PBEsol at r2SCAN's lattice gives a native oxygen interstitial in alpha-Al2O3 [#167] (charge 0, C2 symmetry) a bond length r(O–O) in the defect center of 1.469 Å.
LAK + Landauer transport gives a NiAl bicrystal (CsCl structure type) with Al atoms replaced by P at its Σ9 (221)[1-10] symmetric tilt boundary (4.06 solute atoms per nm²) (remark: the same calculation in r2SCAN missed its lab check on pure metals' clean boundaries; a lower structure may exist; the solute changed the boundary's structure; may not be converged) an excess specific resistance relative to the clean boundary of 0.040 fΩ m², an AR of 1.22 fΩ m², an average probability of electron reflection of 56.4 % and a Landauer conductance per unit area of 0.4615 ×10¹⁵ S/m².
rev-vdW-DF2 gives CH3OH adsorbed on Mo(110) precovered with 1.7 PhEt per nm² (1.75 nm² cell, PhEt: ethylbenzene) (remark: the search may have missed a lower arrangement of the layer) a d(O_ads–Mo_surf), shortest of 2.32 Å, a d(C–H) in the adsorbate of 1.10 Å, a d(C–O) in the adsorbate of 1.45 Å and a d(O–H) in the adsorbate of 0.99 Å.
r2SCAN on r2SCAN+rVV10 geometries predicts that an S atom (in OS; bonded to O, and to Co and Si of the surface) of reacted SOCl2 (split into OS (on Co and Si) and 2 × Cl (on Co and Si)) on bare CoSi2(111), ending in a Si-Co-Si trilayer (coverage 0.91 per nm²) (remark: other products may be lower) has a Bader atomic charge q(S) in the electronic ground state of 0.11 e, a Bader charge on S in the core-hole state, including the charge of the hole of 0.02 e and a core-hole-induced increase in the adsorbate's Bader electron count (overestimates CT) of 0.85.
transition-state theory on r2SCAN+rVV10 (no better than guessing on published processes) predicts that the initial uptake of ZrCl4 after the inhibitor butanethiol (100 Pa; a full layer wherever it stays) on bare TiN(100) versus amorphous Si3N4 with 4.3 NH2 and 4.3 NH per nm² (precursor at 10 Pa) (remark: this method missed its lab check on sticking probabilities; first steps on ideal surfaces, not a film's selectivity; one patch of a glass that a learned potential made; the limits are for a further step that takes 1 s or no time; the slab has a lower form; this approach missed its lab check on selectivity; uptake on Si3N4 may be too high; uptake on TiN(100) is rough) has a lower bound on log₁₀(r_TiN(100)/r_Si3N4) at 150 °C of -36.0, a lower bound on log₁₀(r_TiN(100)/r_Si3N4) at 250 °C of -29.9, a lower bound on log₁₀(r_TiN(100)/r_Si3N4) at 350 °C of -25.7, an upper limit of the base-10 logarithm of the uptake rate on TiN(100) relative to Si3N4 at 150 °C of -33.3, an upper limit of the base-10 logarithm of the uptake rate on TiN(100) relative to Si3N4 at 250 °C of -27.8 and an upper limit of the base-10 logarithm of the uptake rate on TiN(100) relative to Si3N4 at 350 °C of -23.9.
RPA@PBEsol//r2SCAN+rVV10 gives SiH4 on the bare In0.5Ga0.5As(110) surface (coverage 0.69 per nm², intact) (remark: not checked against measurements; the alloy is an ordered stand-in) an electronic adsorption energy ΔE_ads, exothermic negative of -0.23 eV.
LAK on r2SCAN geometries gives an O atom (of a hydroxyl; neighbours Ga at 1.85 Å (which has 4 O), Ga at 1.94 Å (5 O); H at 0.969 Å; 0.97 Å from the defect) at interstitial H (charge -1; as a hydroxyl; nearest metals Ga at 2.4 Å, Ga at 2.4 Å, Ga at 2.8 Å, Ga at 3.0 Å and Ga at 3.3 Å) in am-Ga2O3 (remark: such values missed their lab check; a learned potential made the glass; metals trap two of the electrons, and in HSE06 such forms are almost never as stable as charge +1; includes a lasting rearrangement of the glass; the sign means little, as η is near 1) a ¹⁷O quadrupolar coupling constant C_Q of -7.30 MHz and an electric field gradient asymmetry parameter of 0.84.
rev-vdW-DF2 predicts that an adlayer of dmap on Ni(111) (1.32 nm² cell, dmap: 1-dimethylamino-2-propoxide) has a Φ at 3.0 adsorbates per nm² of 3.23 eV, a mean Bader charge per adsorbate at 3.0 per nm² of -0.53 e, a Φ at 3.8 adsorbates per nm² of 3.23 eV and a mean Bader charge per adsorbate at 3.8 per nm² of -0.54 e.
transition-state theory on CCSD(T)//PBE0-D3(BJ) gives the gas-phase reaction TeH(vinyl) → Te + C2H4 (remark: not checked against measurements; the products need a change of spin) a lg(k∞/s⁻¹) at T = 200 °C of -1.8, a lg(k∞/s⁻¹) at T = 300 °C of 0.7 and a lg(k∞/s⁻¹) at T = 400 °C of 2.5.
harmonic transition-state theory on RPBE//rev-vdW-DF2 gives the reaction SiClI3* → SiClI2* + I* on Si-terminated TiSi(210) (axes b < c < a) (remark: an adsorbate has partly split; it probably has a faster way to split) a log10 of the forward rate constant in s⁻¹ at 200 °C of 9.0, a log10 of the forward rate constant in s⁻¹ at 300 °C of 9.6 and a log10 of the forward rate constant in s⁻¹ at 400 °C of 10.0.
r2SCAN+rVV10 predicts that a top Al atom (originally bonded to 4 F and 2 O) carrying 1 C2H5 (the surface has 1 F fewer) on amorphous AlOF (a-AlOF) (in a rebuilt form of the surface, 1.39 nm² cell) (remark: one site of one small amorphous model) has an Al Bader charge of 2.55 e, a Σq_Bader over the ligands of -0.74 e, an outward displacement Δz of the aluminum atom of 0.07 Å, a minimum Al-surface bond length of 1.84 Å and a CN of Al to the surface (remaining bonds, excluding ligands) of 5.
r2SCAN+rVV10 predicts that a surface Rh atom (bonded to 9 Rh, and to Ta of the adsorbate; 0.1 Å below the adsorbate-free surface's top heavy atom) beside intact adsorbed TaCl5 on bare Rh(111) (coverage 1.01 per nm²) has a shortest Rh–Rh bond length of 2.60 Å, a longest Rh–Rh bond of 2.74 Å and a surface–adsorbate Rh–Ta bond length of 2.45 Å.
LAK on r2SCAN geometries predicts that a Zn atom (neighbours O at 1.86, 1.98, 2.03 and 2.15 Å; H at 1.75 Å; nearest metal Zn at 3.04 Å; 1.75 Å from the defect) at interstitial H (charge 0; as H on metal; nearest metals Zn at 1.7 Å, In at 2.1 Å, Zn at 3.0 Å, Zn at 3.3 Å and In at 3.4 Å) in a-InZnO (In:Zn = 2:1) (remark: a learned potential made the glass; the structure isn't a minimum in HSE06; this form is never the stable one in HSE06) has a Ns↑ − Ns↓ in the atom's PAW sphere of -0.018 electrons, a p component of the local spin magnetization in the PAW sphere of -0.003 electrons and a d contribution to the atomic spin moment inside the PAW sphere of 0.098 electrons.
ωB97X-D3(BJ) predicts that gaseous NiCl2(NHMe2)⁻ (doublet, anion of: dichloro(dimethylamine)nickel) has a q_Hirshfeld(Ni) of -0.07 e, a min. signed Hirshfeld charge on one Cl atom of -0.51 e, a maximum Hirshfeld atomic charge q_max(Cl) of -0.49 e, a Hirshfeld charge on the dimethylamine ligand of 0.07 e, a Ni Hirshfeld spin population of 0.94 and a lowest Hirshfeld spin population on a single Cl atom of 0.01.
r2SCAN+rVV10 on rev-vdW-DF2 geometries predicts that lone Al atom on a substrate-free pristine 1H-TaS2 single layer (remark: not checked against measurements; noisy, as this method makes the sheet falsely magnetic) has a through-plane migration barrier across the sheet from the landing site of 3.49 eV.
RPBE//r2SCAN+rVV10 gives the reaction NH3 → NH2* + H* (dissociative adsorption) on Ru(0001)-(2×2)-O surface (0.25 ML, hcp sites) (1.01 nm² cell) (remark: r2SCAN+rVV10 missed its lab check on barriers) a forward reaction barrier from the adsorbed state of 1.55 eV, a ΔETS with reactants at infinite separation as reference of 0.66 eV and an energy barrier of the reverse step of 0.22 eV.
ωB97M-V/SMD//B3LYP-D4 gives the aqueous cleavage of the In-O bond of In(OH)2(H2O)-OIn(OH)2(H2O) (a cluster model of In2O3) by NH3 (3 further explicit waters, etchant at 1 mol/L, a path on which the metal first binds the new group) (remark: this method missed its lab check; the metal has fewer neighbors than in many solids, so may react far more easily than its film; the metal may hold too few waters; ωB97M-V's barriers on metals are below measured ones; forms with a further bridge, which can be much lower, were left out) a gas-phase electronic energy component of the Gibbs free energy of activation at 25 °C of 65.7 kJ mol⁻¹, a continuum solvation component of the Gibbs free energy barrier at 25 °C of -26.4 kJ mol⁻¹, a vibrational zero-point term in the activation Gibbs energy at T = 25 °C of 0.9 kJ mol⁻¹, a thermal enthalpy correction to ΔG‡ (excluding ZPE) at 25 °C of -3.4 kJ mol⁻¹ and a −TΔ‡S (25 °C) of 6.8 kJ mol⁻¹.
HISS predicts that iridium incorporated on the gallium sublattice in GaN (net spin 1 μB at charge +1 and 2 μB at charge 0) has a total mass-weighted distortion ΔQ (+1/0) of 1.61 amu^½ Å and a max. atomic displacement, +1/0 of 0.15 Å.
LAK on r2SCAN geometries predicts that an O atom (bonded to 4 Zn; 2.93 Å from the defect) at an O vacancy holding one H (charge -1; as H on metal; the missing O was bonded to 1 Ga and 2 Zn; nearest metals Ga at 1.5 Å, Zn at 1.7 Å, Zn at 1.8 Å, Zn at 2.7 Å and Ga at 3.3 Å) in amorphous indium gallium zinc oxide with an atomic ratio of In:Ga:Zn = 1:3:6 (remark: such values missed their lab check; a learned potential made the glass; metals trap two of the electrons, and in HSE06 such forms are almost never as stable as charge +1) has a ¹⁷O quadrupolar coupling constant C_Q of 2.24 MHz.
B2GP-PLYP-D3(BJ)//ωB97X-D3(BJ) gives the gas-phase dissociation GeH(OMe) → Ge(OMe) + H (remark: not checked against measurements) an energy required to break the bond at T = 0 K of 2.83 eV.
CCSD(T)//ωB97X-D3(BJ) predicts that the gas-phase EI fragmentation CoHF + e⁻ → [CoH]⁺ + F + 2e⁻ (remark: not checked against measurements) has an Eth (thermochemical, 0 K) of 13.09 eV.
ωB97M(2)//PBE0-D3(BJ) gives the gas-phase reaction AsH2(iBu) → AsH + isobutane (remark: not checked against measurements) an enthalpy change of the reaction at 298 K of 126.1 kJ mol⁻¹.
scalar-relativistic r2SCAN gives the isolated neutral Ni–W diatomic system (lowest electronic state found) an E(next) − E(lowest) for the electron configurations found at R = 1.1 Å of 0.44 eV, an E(next) − E(lowest) for the electron configurations found at R = 1.2 Å of 0.22 eV, an E(next) − E(lowest) for the electron configurations found at R = 1.3 Å of 0.03 eV, an E(next) − E(lowest) for the electron configurations found at R = 1.4 Å of 0.13 eV, an E(next) − E(lowest) for the electron configurations found at R = 1.5 Å of 0.27 eV and an E(next) − E(lowest) for the electron configurations found at R = 1.6 Å of 0.36 eV.
LAK on r2SCAN geometries gives an O atom (bonded to 3 In and 1 Zn; 3.53 Å from the defect) at interstitial H (charge -1; as a hydroxyl; nearest metals Zn at 2.5 Å, In at 2.5 Å, In at 2.7 Å, Zn at 2.7 Å and Zn at 2.8 Å) in a-InGaZnO4 obtained at a quenching rate of 270 K ps⁻¹ (remark: such values missed their lab check; a learned potential made the glass; the structure isn't a minimum in HSE06; it may ionize in a larger cell; metals trap two of the electrons, and in HSE06 such forms are almost never as stable as charge +1; includes a lasting rearrangement of the glass) a ¹⁷O quadrupolar coupling constant C_Q of 2.34 MHz.